First-principles data

dinickel silicide (Ni2Si) (space group Pnma), Ta replacing Si (Ta_Si), rich limits from the elemental reference phases or the onset of spontaneous vacancy formation, neglecting secondary compound phases by RPBE on r2SCAN geometries (remark: not checked against measurements) → heat of solution of bulk tantalum at the Ni-rich limit 0.01 eV, heat of solution of bulk tantalum at the Si-rich limit 1.55 eV